First-principles data

| formula | symmetry | system | functional | result |
|---|---|---|---|---|
| Pt3Si2 | Cmcm | - | PET-OMat-S (machine-learned potential) | Debye temperature from elastic constants 304.1 K |
| AlIn$_{4}$As$_{4}$Sb | No. 160 | +2.25% shear strain between [1-100] and [11-20] | r²SCAN | strain-induced change in total energy 1.479 meV per atom; shear stress component 0.735 GPa |